Calculated properties

compound	functional	energy relative to the fcc structure [meV/atom]
2H-gold	RPA@r2SCAN	6.80